Calculated properties

Task: estimate the PBE0-D3(BJ)//ωB97X-D3(BJ) result for H⁻ formation from gaseous HfH3(SH) by electron-induced ion-pair dissociation, leaving HfH2(SH)⁺ (remark: not checked against measurements).
Answer: thermodynamic threshold energy at 0 K 9.75 eV

Task: estimate the ωB97M-V//ωB97X-D3(BJ) result for the gas-phase ion-pair formation e⁻ + HfCl(OEt) → HfCl⁺ + OEt⁻ + e⁻ (remark: not checked against measurements; the spin-orbit correction may lower a closed shell slightly too much; spin-contaminated).
Answer: thermodynamic threshold energy at 0 K 10.75 eV

Task: estimate the B2GP-PLYP-D3(BJ)//ωB97X-D3(BJ) result for the gas-phase dissociative ionization e⁻ + RhCp(C4H6) → Rh(C4H6) + Cp⁺ + 2 e⁻ (ligand: butadiene) (remark: not checked against measurements).
Answer: thermodynamic threshold energy at 0 K 13.00 eV

Task: estimate the ωB97M-V//ωB97X-D3(BJ) result for the gas-phase dissociative electron attachment e⁻ + SiI(NMe2)3 → Si(NMe2)3⁻ + I (remark: not checked against measurements).
Answer: thermodynamic threshold energy at 0 K 2.48 eV

Task: estimate the PBE0-D3(BJ)//ωB97X-D3(BJ) result for the gas-phase dissociative electron attachment e⁻ + GeCl3(acac) → GeCl3 + acac⁻ (acac: acetylacetonato) (remark: not checked against measurements).
Answer: thermodynamic threshold energy at 0 K 0.18 eV

Task: estimate the PBE0-D3(BJ)//ωB97X-D3(BJ) result for the gas-phase dissociative ionization e⁻ + AlMe2(SiH3) → AlMe(SiH3)⁺ + CH3 + 2 e⁻ (remark: not checked against measurements).
Answer: thermodynamic threshold energy at 0 K 9.57 eV

Q: What does B2GP-PLYP-D3(BJ)//ωB97X-D3(BJ) give for the gas-phase dissociative electron attachment e⁻ + AlMe2(acac) → AlMe(acac) + CH3⁻ (acac: acetylacetonato) (remark: not checked against measurements)?
A: The thermodynamic threshold energy at 0 K is 3.74 eV.

Task: estimate the CCSD(T)//ωB97X-D3(BJ) result for F⁻ formation from gaseous SiFCl2 by electron-induced ion-pair dissociation, leaving SiCl2⁺ (remark: not checked against measurements).
Answer: thermodynamic threshold energy at 0 K 10.91 eV

Q: What does PBE0-D3(BJ)//ωB97X-D3(BJ) give for the gas-phase dissociative ionization e⁻ + Ru(C6H6)(cod) → Ru(C6H6)⁺ + cod + 2 e⁻ (cod: 1,5-cyclooctadiene) (remark: not checked against measurements)?
A: The thermodynamic threshold energy at 0 K is 9.89 eV.

Q: What does ωB97M-V//ωB97X-D3(BJ) give for the gas-phase dissociative ionization e⁻ + SiF3(OSiMe3) → SiF3⁺ + OSiMe3 + 2 e⁻ (remark: not checked against measurements)?
A: The thermodynamic threshold energy at 0 K is 15.30 eV.

Task: estimate the ωB97M-V//ωB97X-D3(BJ) result for the gas-phase dissociative ionization e⁻ + TaF5(NCMe) → TaF5 + MeCN⁺ + 2 e⁻ (NCMe: acetonitrile) (remark: not checked against measurements).
Answer: thermodynamic threshold energy at 0 K 12.85 eV

Q: What does r²SCAN-D4//ωB97X-D3(BJ) give for the electron-attachment-induced fragmentation of vapor-phase TaF4(NCO) into TaF3(NCO)⁻ and neutral F (remark: not checked against measurements)?
A: The thermodynamic threshold energy at 0 K is 4.36 eV.

Q: What does r²SCAN-D4//ωB97X-D3(BJ) give for the gas-phase dissociative electron attachment e⁻ + AlH3(SMe2) → AlH2(SMe2)⁻ + H (remark: not checked against measurements)?
A: The thermodynamic threshold energy at 0 K is 2.98 eV.

Q: What does r²SCAN-D4//ωB97X-D3(BJ) give for the gas-phase dissociative electron attachment e⁻ + SnCl3I → SnCl2I + Cl⁻ (remark: not checked against measurements)?
A: The thermodynamic threshold energy at 0 K is -0.18 eV.

Q: What does ωB97M-V//ωB97X-D3(BJ) give for the gas-phase dissociative electron attachment e⁻ + SnH2(NHMe2) → SnH(NHMe2)⁻ (as loosely held pieces) + H (remark: not checked against measurements)?
A: The thermodynamic threshold energy at 0 K is 2.25 eV.

Task: estimate the PBE0-D3(BJ)//ωB97X-D3(BJ) result for the gas-phase dissociative electron attachment e⁻ + AlMe2(PH3) → AlMe2⁻ + PH3 (remark: not checked against measurements).
Answer: thermodynamic threshold energy at 0 K -0.27 eV